Task: estimate the RPBE//rev-vdW-DF2 result for HBr* + * → Br* + H* on Mo(321), with * a surface site (remark: not checked against measurements).
Answer: ΔE_r (each adsorbed species calculated separately) -2.77 eV

Task: estimate the r2SCAN+rVV10 result for the reaction [S]* + HfCpCl3 → Cl* + [S]Hf(C5H5)Cl2* (HfCpCl3 = trichloro(cyclopentadienyl)hafnium) at a full inhibitor layer of butanethiol (bound by BuSH → C4H9* + S* + ½ H2; 2.7 per nm²) on bare W(110) surface (in-plane cell area 1.48 nm²) (remark: not checked against measurements).
Answer: reaction energy to the adsorbed products, relative to the separated reactants -0.32 eV